Compound; Symmetry; Method; Zero-point shift of the gap at a fixed lattice, with r2SCAN's phonons [meV]; Shift of the gap at 300 K at a fixed lattice, with r2SCAN's phonons [meV]
AlGaIn2P4; I-42m; r²SCAN's harmonic phonons; -65; -138